Simulation summary

Q: What does WC give for the (100) surface of AgIn4 (I4/m) (3.4 Å film) (remark: doubtful)?
A: The density of states within about 0.2 eV of the Fermi energy is 0.689 states/eV per atom.

Task: estimate the PET-MAD-S 1.6 (machine-learned potential) result for Ta4VMo (P4/mmm).
Answer: Voigt–Reuss–Hill shear modulus 64.89 GPa, Hill Young's modulus E_H 171.4 GPa, elastic stiffness coefficient c11 249.2 GPa, elastic stiffness coefficient c12 117.0 GPa, elastic stiffness coefficient c13 116.0 GPa and elastic stiffness coefficient c33 240.9 GPa